DFT results

Ni substituting for Si at the asymmetric 104° grain boundary (2 -3 5)/(-1 0 -1) in MnP-type NiSi, 3.16 antisite defects per nm², lowest-energy structure found
functional: RPBE
remark: not checked against measurements; a lower structure may exist
average segregation energy per antisite atom relative to a substitutional site in bulk NiSi (negative if bound): -1.47 eV